Computed values

Task: estimate the r2SCAN+rVV10 result for P42/mnm RuO2(110) on P21/c Co2Al9(001).
Answer: ideal work of separation (W_sep) 3.66 J/m^2, shortest distance across the interface 1.80 Å and work function difference (film minus the substrate) 1.09 eV